Calculated properties

## O-covered Mo(110) (0.50 ML, threefold sites, 2×1), Si atom (in C3H9Si; bonded to 3 C, and to O of the surface) of reacted SiMe3(OMe) (split into C3H9Si (on O) and CH3O (on Mo)), at a coverage of 0.89/nm²
RPBE ΔSCF on r²SCAN+rVV10 geometries results
remark: its lab check passed, but had no case like this; other products may be lower
core-level Si 2p3/2 binding energy (from the Fermi level, calibrated to one measured line): 101.11 eV